Computed values

2H-WSe2, Ta–N defect pair (Ta_W–N_Se), 2H polytype, at the measured lattice, charge 0, atom: W with 1 N at 2.00 Å and 5 Se at 2.53 to 2.56 Å, 2.0 Å from the defect
functional: PBEsol ΔSCF on r2SCAN geometries
remark: such values missed their lab check, which had only other elements
W 4f core-electron binding energy shift (ΔCEBE) relative to the pristine lattice: 0.00 eV

m-HfO2, W–Sr defect pair (W_Hf–Sr_Hf), charge 0, atom: W with 7 O at 1.83 to 2.25 Å, part of the defect
functional: PBEsol ΔSCF on r2SCAN geometries
remark: such values missed their lab check, which had only other elements
ΔEB(W 4f) relative to W_Hf (q = +2): -0.55 eV

single-layer WSe2 with an amorphous HfO2 overlayer, W atom (bonded to 5 Se at 2.49 to 2.53 Å and 2 W at 3.09 to 3.11 Å; 2.5 Å from the defect's centre; 3.1 Å into the monolayer WSe2 from the other interface) at a Se vacancy (charge 0; 1.6 Å into the monolayer WSe2 from the interface) in a stack
functional: r2SCAN ΔSCF on HSE06+D3(BJ) geometries
remark: atoms' shifts narrowly missed their lab check; one small model of the interface
W 4f BE shift with respect to the mean line of pristine 1L WSe2: 0.08 eV

W(110)/m-HfO2(010)/W(110) stack with 5.6 extra O atoms per nm², W atom (bonded to 1 H at 1.86 Å and 10 W at 2.66 to 3.23 Å; bonded to the added H; 2.1 Å into the electrode from the electrode's outer plane) at interstitial H (3.3 Å into the electrode from the electrode's outer plane) in a stack
functional: PBEsol ΔSCF on r2SCAN geometries
remark: atoms' shifts narrowly missed their lab check; one small model of the interface
defect-induced shift in the W 4f binding energy of the same atom: 0.09 eV
W 4f ΔBE, initial-state part (with defect minus without, same atom): 0.11 eV
final-state (screening) contribution to the W 4f binding energy shift relative to the same atom in the defect-free structure: -0.02 eV